BEEF-vdW on rescaled rev-vdW-DF2 geometries gives subsurface fluorine occupying an interstitial position in Si-terminated Mo3Si(110) (weakest-bound of 3 F_ads per cell (4.4 nm⁻²) taken to its lowest-energy site with depth between 2.15 and 4.3 Å, the rest remaining F_ads) (remark: the same calculation in rev-vdW-DF2 missed its lab check on pure metals) a relative energy (on-surface fluorine taken as zero) of 5.43 eV.
r2SCAN+rVV10 on rescaled rev-vdW-DF2 geometries predicts that fluorine interstitial in the subsurface region of Mo(111) (F coverage 9.7 atoms/nm² (5 per cell), most weakly bound atom at its most stable subsurface site within 2.15 Å of the surface, the rest staying adsorbed) (remark: the same calculation in rev-vdW-DF2 missed its lab check on pure metals; metastable, as a structure with another adatom moved lies lower) has a relative energy (on-surface fluorine taken as zero) of 4.83 eV.
RPBE on rescaled rev-vdW-DF2 geometries gives subsurface interstitial F under the Ru(10-10) surface (the most weakly bound atom of an adsorbed layer of 10.1 F atoms/nm² (7 per cell), with the others left on the surface, most stable site 2.15 to 4.3 Å deep) (remark: the same calculation in rev-vdW-DF2 missed its lab check on pure metals) a relative energy (on-surface fluorine taken as zero) of 5.57 eV.
BEEF-vdW on rescaled rev-vdW-DF2 geometries gives subsurface interstitial F under the Al-terminated NiAl(100) surface (the most weakly bound atom of an adsorbed layer of 4.5 F atoms/nm² (3 per cell), with the others left on the surface, most stable site 2.15 to 4.3 Å deep) (remark: the same calculation in rev-vdW-DF2 missed its lab check on pure metals; reference state: metastable, as a structure with another adatom moved lies lower) a relative energy (on-surface fluorine taken as zero) of 4.71 eV.